orthorhombic Co2Na3O4 in Cmcm by PBE+U => largest spin moment on one atom 1.720 μB
Mn2AsCl in P4mm, +2.4% biaxial strain in the (001) plane by MS2 => largest spin moment on one atom 3.829 μB
monoclinic V3MoO8 in C2/m, +1.5% isotropic strain within the (001) plane by HSE06 => largest spin moment on one atom 1.396 μB
NaMnSb in P4/nmm, -2% uniaxial strain along [110] by PBEsol => largest spin moment on one atom 3.572 μB, energy relative to the unstrained cell 1.631 meV/atom, uniaxial stress, positive in tension -1.161 GPa; vs lab value: unstrained NaMnSb (PbFCl type, P4/nmm): ordered moment 4.08 μB (for Mn, extrapolated to 0 K)
monoclinic MnBO3 in C2/c by r²SCAN => largest spin moment on one atom 3.840 μB
cubic Hg22CoLa6 in Fm-3m by PBE => largest spin moment on one atom 1.680 μB
rhombohedral La2RuBiO6 in R3, at a pressure of 5 GPa by HSE06 => largest spin moment on one atom 0.817 μB
K2NiF4-type MnSr2O4 by PBE => largest spin moment on one atom 2.621 μB; vs lab value: ordered moment 2.42 μB (K2NiF4 type, for Mn, along c, neutron diffraction)
Li2Ni2MnO6 in C2 by r²SCAN => largest spin moment on one atom 2.920 μB
VLiSi2O6 pyroxene by PBE+U => largest spin moment on one atom 1.890 μB
monoclinic CrCa4O6 in C2/c by r²SCAN => largest spin moment on one atom 1.990 μB
VSeTe, 2D sheet by HSEsol => largest spin moment on one atom 1.364 μB
cubic Cr4MgCoO8 in F-43m by r²SCAN (remark: not the ground state) => largest spin moment on one atom 2.913 μB
orthorhombic MnSe in Cmc2_1 by r²SCAN => largest spin moment on one atom 4.266 μB
monoclinic CuVCl2F in C2/m, at a pressure of 3 GPa by HSE06 => largest spin moment on one atom 2.629 μB
cubic Fe2ZnS4 in Fd-3m by revPBE => largest spin moment on one atom 0.926 μB